Q: What does r2SCAN+rVV10 give for (C, O)-codoped wurtzite Al0.67Sc0.33N (4.17% and 4.17% of anion sites, respectively) (stress-free, one quasi-random Al32Sc16C2N44O2 cell)?
A: The static relative permittivity ε_r normal to c at constant strain is 9.58 and the κ_33 (static, fixed strain) is 14.10.

Task: estimate the HSE06 result for Be and Si co-doped wurtzite GaN (8.33% and 8.33% of cation sites, respectively) (stress-free, one quasi-random Ga40Be4Si4N48 cell) (remark: not checked against measurements).
Answer: static relative permittivity ε_r normal to c at constant strain 9.46 and κ_33 (static, fixed strain) 10.73